DFT results

According to DFT (r2SCAN), orthorhombic K2SrCdBiSb in I212121, #24 has a me* of 0.10 m0.

According to hybrid DFT (HSE06), tetragonal CeSnO4 in P4/mmm, #123 (superlattice with 1/1 periodicity) has a me* of 0.31 m0.

At the DFT (r2SCAN) level, rhombohedral BaCuGa2 in R-3m, #166 shows a density of electronic states g(E) within roughly 0.2 eV on either side of the Fermi level of 0.661 states/eV per atom, a mean carrier speed at the Fermi energy of 4.810 10⁵ m/s, a direction-averaged Drude plasma frequency of 4.909 eV, an ab-plane unscreened plasma frequency of 5.500 eV, a Drude plasma energy ħω_p along the c axis of 3.433 eV and a (ρλ)_avg over directions of 13.58 10⁻¹⁶ Ω m².

At the rVV10 level, beta-InSe in P63/mmc (+0.5% uniaxial strain along [11-20]) shows a V/N of 31.0 Å³ per atom.

At the DFT (PBEsol) level, monoclinic Au2ZnSiS2Te2 in C2, #5 shows an elastic-constant Debye temperature TD of 191.5 K.

At the DFT (PBEsol) level, rhombohedral Ag2CaPbBr6 in R3, #146 shows a static dielectric constant ε0 of 12.1.

According to DFT (PBEsol), CaPdP2O6 in R3 (remark: doubtful: the cell is unstable against strain in DFT) has an elastic stiffness coefficient c11 of 61.46 GPa, an elastic stiffness coefficient c12 of 26.46 GPa, an elastic stiffness coefficient c13 of -0.03 GPa, an elastic stiffness coefficient c33 of 17.53 GPa and an elastic stiffness coefficient c44 of -9.80 GPa.

According to DFT (LDA), tetragonal Ni4InAl3 in P4/mmm, #123 has a V/N of 12.2 Å³ per atom.